r2SCAN+rVV10 predicts that SiMe3Cl adsorbed on amorphous SiO2 with 4.1 Si-CH3 per nm² (molecular adsorption, coverage 0.69 nm⁻²) (remark: not checked against measurements; one small patch, and a learned potential made the glass) has a binding energy to the surface (negative if bound) of -0.44 eV.